DFT results

crystal; case; theory; remark; result
Ge-N bond-breaking reaction in wet etching of an oxidized germanium nitride surface (modeled as the cluster Ge(OH)3-NH2) by aqueous H3PO4; associative attack at 1 molar etchant, with 3 more water molecules included explicitly; LC-ωPBE-D3(BJ)/SMD//B3LYP-D4; this method missed its lab check; "G(reactant complex) − G(separated reactants) at 25 °C -5.4 kJ/mol; free energy of the Ge–O bond-forming transition state TS1 relative to the isolated reactants at 25 °C 6.0 kJ/mol; G(adduct intermediate) − G(separated reactants) at 25 °C -38.1 kJ/mol; Gibbs energy of the Ge–N cleavage transition state (TS2) at 25 °C measured from the reactants at infinite separation 7.4 kJ/mol; ΔG(separated reactants → product complex) at 25 °C -43.9 kJ/mol"
aqueous cleavage of the Si-H bond of Si-H on the dimer of a nine-atom cage cut from Si(100) and capped with H (a cluster model of silicon) by HF2⁻; associative attack at 1 molar etchant, with 3 more water molecules included explicitly; LC-ωPBE-D3(BJ)/SMD//B3LYP-D4; this method missed its lab check; "G(reactant complex) − G(separated reactants) at 25 °C 30.5 kJ/mol; free energy of the Si–F bond-forming transition state TS1 relative to the isolated reactants at 25 °C 96.3 kJ/mol; G(adduct intermediate) − G(separated reactants) at 25 °C 72.7 kJ/mol; free energy of the second transition state (Si–H bond breaking and hydrogen transfer) with respect to the isolated reactants at 25 °C 122.3 kJ/mol; ΔG(separated reactants → product complex) at 25 °C -4.3 kJ/mol"
Ga(OH)2(H2O)-OSn(OH)3 + H3PO4 reaction in water (Ga-O cleavage, cluster model of In, Ga, Zn or Sn oxide, e.g. IGZO, ITO); 3 additional explicit waters, etchant concentration 1 mol/L, via initial coordination of the entering group to the metal; PBE0-D3(BJ)/SMD//B3LYP-D4; "this method missed its lab check; includes the metal's uptake of water; the metal may hold too few waters; forms with a further bridge, which can be much lower, were left out"; "G(reactant complex) − G(separated reactants) at 25 °C -70.1 kJ/mol; relative Gibbs energy of TS1 (Ga-O bond forming and H transfer, 25 °C, separated reactants taken as zero) -59.3 kJ/mol; ΔG(INT) relative to isolated reactants (bond unbroken, new metal-bound group other than H₂O, T = 25 °C) -81.2 kJ/mol; ΔG(separated reactants → product complex) at 25 °C -66.6 kJ/mol"
SiH(SiH3)2-H + H2O (aqueous Si–H cleavage, HF-assisted, Si cluster model); associative attack at 1 molar etchant, with 3 more water molecules included explicitly; ωB97M-V/SMD//B3LYP-D4; this method missed its lab check; "G(reactant complex) − G(separated reactants) at 25 °C 31.5 kJ/mol; relative Gibbs energy of TS1 (Si-O bond forming and H transfer, 25 °C, separated reactants taken as zero) 134.3 kJ/mol; G(adduct intermediate) − G(separated reactants) at 25 °C 128.7 kJ/mol; ΔG(separated reactants → product complex) at 25 °C -16.2 kJ/mol"
reaction Si(GeH3)(OH)2-GeH3 + HF + HCl (aq, Si-Ge cleavage, SiGe cluster model); associative reaction path, 1 M etchant as a preformed complex, 3 added explicit waters; ωB97M-V/SMD//B3LYP-D4; this method missed its lab check; "G(reactant complex) − G(separated reactants) at 25 °C 19.0 kJ/mol; relative Gibbs energy of TS1 (Si-F bond forming and H transfer, 25 °C, separated reactants taken as zero) 65.6 kJ/mol; Gibbs energy change from the separated reactants to the first intermediate (adduct) at 25 °C 56.8 kJ/mol; Gibbs energy of the Si–Ge cleavage transition state (TS2) at 25 °C measured from the reactants at infinite separation 66.9 kJ/mol; Gibbs energy of the 2nd intermediate with respect to the infinitely separated reactants at 25 °C (bond ruptured, new group attached to the centre) 56.4 kJ/mol; ΔG(separated reactants → product complex) at 25 °C -98.4 kJ/mol"
the aqueous cleavage of the Ga-N bond of [Ga(OH)3-NH2]⁻ (a cluster model of GaN in an alkali) by OH⁻; 3 further explicit waters, etchant at 1 mol/L, hydrolysis; PBE0-D3(BJ)/SMD//B3LYP-D4; "this method missed its lab check; continuum solvation is poor at so high a charge; includes the metal's uptake of water; the metal may hold too few waters"; "G(reactant complex) − G(separated reactants) at 25 °C 11.7 kJ/mol; relative Gibbs free energy of the Ga–N cleavage TS at 25 °C (separated reactants = 0) 19.6 kJ/mol; ΔG(separated reactants → product complex) at 25 °C -1.4 kJ/mol"
aqueous Si(CH2SiH3)(OH)2-CH2SiH3 + H3O⁺ acid hydrolysis reaction (Si–C cleavage, cluster model of SiC or SiCO); 3 additional explicit water molecules, 1 M etchant, direct pathway without adduct formation; DLPNO-CCSD(T)/CBS//B3LYP-D4 plus ωB97M-V/SMD solvation; "this method missed its lab check; probably too high, as the hydronium must stay beside the bond"; "G(reactant complex) − G(separated reactants) at 25 °C 31.8 kJ/mol; ΔG(TS1) vs. separated reactants (H transfer, 25 °C) 164.7 kJ/mol; G(intermediate) − G(separated reactants) with the bond still intact at 25 °C 134.4 kJ/mol; ΔG(separated reactants → product complex) at 25 °C -39.1 kJ/mol"
the aqueous cleavage of the Si-Cl bond of SiCl2(OH)-Cl by water (helped by HF); 3 further explicit waters, etchant at 1 mol/L, associative path; DLPNO-CCSD(T)/CBS//B3LYP-D4 plus ωB97M-V/SMD solvation; this method missed its lab check; "G(reactant complex) − G(separated reactants) at 25 °C 32.9 kJ/mol; relative Gibbs energy of TS1 (Si-O bond forming and H transfer, 25 °C, separated reactants taken as zero) 57.4 kJ/mol; Gibbs energy change from the separated reactants to the first intermediate (adduct) at 25 °C 36.5 kJ/mol; free energy at 25 °C of the second activated complex (2 hydrogen transfers) relative to the sum of the individual reactant free energies 47.2 kJ/mol; relative free energy at 25 °C of the adduct formed as the second intermediate, with the sum of the isolated reactants set to zero 25.0 kJ/mol; Gibbs energy ΔG at 25 °C of transition state 3 (silicon–chlorine bond cleavage accompanied by hydrogen transfer) referenced to infinitely separated reactants 36.0 kJ/mol"
Al–O bond cleavage in AlF2(H2O)-OAl(OH)2(H2O) (a cluster model of Al2O3) by H2O2 in aqueous solution with the reagent's O–O bond left intact; 3 additional explicit waters, etchant concentration 1 mol/L, via initial coordination of the entering group to the metal; LC-ωPBE-D3(BJ)/SMD//B3LYP-D4; "this method missed its lab check; includes the metal's uptake of water; the metal may hold too few waters; forms with a further bridge, which can be much lower, were left out"; "G(reactant complex) − G(separated reactants) at 25 °C -9.0 kJ/mol; free energy of the Al–O bond-forming transition state TS1 relative to the isolated reactants at 25 °C 2.4 kJ/mol; Gibbs energy change at 25 °C from the separated reactants to the first intermediate (bond uncleaved, metal bearing a new group other than water) -3.4 kJ/mol; free energy at 25 °C of the second activated complex (2 hydrogen transfers) relative to the sum of the individual reactant free energies 9.1 kJ/mol; G(INT2) − G(separated reactants) at 25 °C (bond intact, new non-aqua ligand on the metal) 7.8 kJ/mol; relative Gibbs energy of TS3 (Al-O scission, 25 °C, separated reactants = 0) 43.0 kJ/mol"
aqueous cleavage of the Si-O bond of Si(OH)2-O in the ring Si(OH)2O(SiH2O) (a cluster model of strained SiO2) by F⁻; associative attack at 1 molar etchant, with 3 more water molecules included explicitly; LC-ωPBE-D3(BJ)/SMD//B3LYP-D4; this method missed its lab check; "G(reactant complex) − G(separated reactants) at 25 °C 11.9 kJ/mol; free energy of the Si–F bond-forming transition state TS1 relative to the isolated reactants at 25 °C 31.3 kJ/mol; G(adduct intermediate) − G(separated reactants) at 25 °C -21.5 kJ/mol; Gibbs energy of the Si–O cleavage transition state (TS2) at 25 °C measured from the reactants at infinite separation -19.2 kJ/mol; ΔG(separated reactants → product complex) at 25 °C -65.4 kJ/mol"
Si–N bond cleavage in the silicon nitride cluster model Si(OH)3-N(SiH3)2 by HF with acetic acid in aqueous solution; associative reaction path, 1 M etchant as a preformed complex, 3 added explicit waters; ωB97M-V/SMD//B3LYP-D4; this method missed its lab check; "G(reactant complex) − G(separated reactants) at 25 °C 16.1 kJ/mol; free energy of the Si–F bond-forming transition state TS1 relative to the isolated reactants at 25 °C 54.8 kJ/mol; Gibbs energy change from the separated reactants to the first intermediate (adduct) at 25 °C 28.9 kJ/mol; free energy at 25 °C of the second activated complex (2 hydrogen transfers) relative to the sum of the individual reactant free energies 63.4 kJ/mol; relative free energy at 25 °C of the adduct formed as the second intermediate, with the sum of the isolated reactants set to zero 10.9 kJ/mol; relative Gibbs energy of TS3 (Si-N scission, 25 °C, separated reactants = 0) 18.0 kJ/mol"
oxidation of the Si-Si bond in the silicon cluster model Si(OH)F2-SiH3 by H2O2 in aqueous solution; 1 M etchant, +3 explicit H2O, multi-step oxidation; LC-ωPBE-D3(BJ)/SMD//B3LYP-D4; this method missed its lab check; "G(reactant complex) − G(separated reactants) at 25 °C 24.8 kJ/mol; G(adduct intermediate) − G(separated reactants) at 25 °C 51.7 kJ/mol; ΔG(25 °C) for separated reactants → TS2 (Si–Si and O–O cleavage with Si–O formation and H transfer) 93.5 kJ/mol; ΔG(separated reactants → product complex) at 25 °C -512.2 kJ/mol"